DFT results

Q: What does r2SCAN meta-GGA give for NP3Sc4 (Pm-3m) (remark: doubtful: the cell and its end members may not have kept one structure)?
A: The ΔE_mix vs. Fm-3m ScN and Fm-3m ScP is 285.3 meV per atom.

Task: estimate the PET-OMat-S (machine-learned potential) result for N3PSc4 (Pm-3m) (remark: doubtful: the cell and its end members may not have kept one structure).
Answer: ΔE_mix vs. Fm-3m ScN and Fm-3m ScP 345.6 meV per atom